Simulation summary

amorphous InGaZnO4 of low density (5.53 g/cm³), O atom (neighbours Ga at 1.87 Å (which has 5 O), Zn at 1.92 Å (5 O), Ga at 1.93 Å (5 O)), defect-free, quenched sample 2, 1 eV broadening, energy scale calibrated to ZnO's measured peak | LAK with a full core hole on r2SCAN geometries (remark: such values missed their lab check; a learned potential made the glass) | oxygen K-edge photoabsorption onset (defined by σ reaching 0.25 Mb): 532.31 eV | center of gravity of the O K-edge absorption from 528 to 548 eV: 538.67 eV | energy position of peak 1 of 3 in the O K-edge X-ray absorption near-edge structure: 534.5 eV | photon energy of O K-edge absorption peak 2 of 3: 538.0 eV | oxygen K-edge NEXAFS peak position (3rd peak out of 3): 545.6 eV